Calculated properties

reaction Ru(Me-amd)2(CO)2* → Ru(Me-amd)(CO)2* + Me-amd* on Ru(10-15) precovered with 17.7 Si per nm², 1.69 nm² cell, Me-amd: N,N'-dimethylacetamidinate / optB88-vdW//rev-vdW-DF2 (remark: this method puts whole depositions too far uphill; the surface itself rearranges; the layer rearranges into a lower form than its reference; the layer is metastable) / reaction energy with each species adsorbed separately: -2.64 eV
the reaction Zr(CH3)2* → Zr(CH2)(CH3)* + H* on Al-terminated D023-ZrAl3(110) / rev-vdW-DF2 (remark: this method puts whole depositions too far uphill) / reaction energy with each species adsorbed separately: 0.09 eV
*HCOO → *CO2 + *H over Rh(100) / optB88-vdW//rev-vdW-DF2 (remark: not checked against measurements) / reaction energy with each species adsorbed separately: 0.11 eV
CH2-bridged OSG (SiCOH) with CH2 at 25% of the bridging sites (modeled as Si32C16O48H32), reaction Si-O + H2S → Si-SH + H-O of one molecule with one Si-O bond, attack at the Si of one SiO4 unit, 1.63 Å bond taken as typical, leaving O shared by 2 Si with a bridging angle of 144° / rev-vdW-DF2 on r²SCAN+rVV10 geometries (remark: the same calculation in r2SCAN+rVV10 missed its lab check on reaction energies; the glass is a bond-switching model) / reaction energy ΔE referenced to the isolated molecule and the bare glass, negative if favorable: 1.81 eV
hydroxylated α-Al2O3(0001), with 15.3 bridging OH per nm², reaction O-H* + YCp3 → O-Y(C5H5)2* + CpH (first ligand exchange), simulation cell of area 1.37 nm² / RPBE//r²SCAN+rVV10 (remark: not checked against measurements) / energy of the separated products relative to the separated reactants: 0.47 eV / ΔE from infinitely separated reactants to infinitely separated products for the best of the sites tested: 0.27 eV / E(adsorbed products before desorption) − E(separated reactants): 0.76 eV / energy of desorption of the volatile reaction product: -0.29 eV
surface-fluorinated monoclinic ZrO2(-111) (F coverage: 18.0 atoms/nm²), ligand transfer F* + SOCl2 → Cl* + SOFCl, which hands Cl to a top Zr atom (originally bonded to 5 F and 3 O), cell area 1.33 nm² / ωB97M-V//r²SCAN+rVV10 (remark: not checked against measurements; other bonds change too; the ligand ends on another atom; the starting site has a lower form; the surface is metastable, as it has a lower form) / net reaction energy including product desorption, relative to the separated reactants: 0.22 eV
splitting of CoH(PF3)4* into CoH(PF3)3* + PF3* on the mixed cobalt/silicon-terminated CoSi2(110) surface / RPBE//rev-vdW-DF2 (remark: this method puts whole depositions too far uphill) / reaction energy with each species adsorbed separately: -1.46 eV
Ge(111), with one H on each top Ge atom, etch step (*Ge)GeF3 + HF(g) + H2O(g) → *GeH + GeF4(g) + H2O(g) (HF breaking the last Ge-Ge back bond, with H2O as the proton's relay; once the site has reacted with 2 HF), 1.25 nm² cell / RPBE//r²SCAN+rVV10 (remark: not checked against measurements; may include the relief of strain in an etched pit; other bonds change too) / ΔE_rxn from isolated reactants to adsorbed products (before desorption): 0.85 eV
a-SiO2 slab with a surface OH concentration of 4.1 per nm², reaction O-H* + O-SiHMe(OEt)* → (O)2SiHMe* + EtOH (later ligand exchange; following O-H* + SiHMe(OEt)2 → O-SiHMe(OEt)* + EtOH; the grafted Si is bonded to one O of the surface), simulation cell of area 1.45 nm² / HSE06-D3(BJ)//r²SCAN+rVV10 with a CCSD(T) cluster correction (remark: not checked against measurements; one patch of a glass that a learned potential made; the reference surface relaxed to a lower form) / reaction energy to the separated products: 0.85 eV / reaction energy to the adsorbed products, before desorption: 0.43 eV / energy of desorption of the volatile reaction product: 0.42 eV
the reaction Ti(N(CH3)2)3Cp(NH)* → Ti(N(CH3)2)3(Cp)* + NH* on N/Ti-terminated TiN(100) / rev-vdW-DF2 (remark: this method puts whole depositions too far uphill) / reaction energy with each species adsorbed separately: 0.88 eV
otherwise clean GaAs(110) surface, reaction CH3* + H* → CH4(g) (recombinative desorption) at two bonded surface atoms (Ga-CH3 and N-H), surface supercell of 1.35 nm² / RPBE//r²SCAN+rVV10 (remark: not checked against measurements) / reaction energy to the separated products: 0.41 eV / reaction energy to the adsorbed products, before desorption: 0.53 eV / desorption energy of the volatile product: -0.13 eV
reaction cyclo[CH(SiCl3)CHCHCHCH]* → cyclo[CH(SiCl2)CHCHCHCH]* + Cl* on Mo/Si-terminated tetragonal MoSi2(110) / rev-vdW-DF2 (remark: not checked against measurements) / reaction energy with each species adsorbed separately: -1.52 eV